Simulation summary

DFT-PBE gives B substituting for C in Nb2AlC MAX phase (P63/mmc) (25% B) an a of 3.134 Å, a c-axis length of 13.96 Å, an average nearest-neighbor distance at the 6-coordinate dopant site of 2.224 Å and an atomic volume change ΔΩ/Ω0 of 1.250 %.